Computed values

Crystal, Symmetry, System, Theory, Result
GaAlN2, #156, +1% uniaxial strain along [0001], SevenNet-l3i5+D3(BJ) (machine-learned potential), strain energy 1.108 meV/atom; stress along the uniaxial loading direction (positive for tension) 3.251 GPa
Cd6Hg2MgZnTe10, #6, -1% biaxial strain in the (001) plane, PET-MAD-S 1.6 (machine-learned potential), strain energy 1.462 meV/atom; average in-plane stress (tensile positive) -0.695 GPa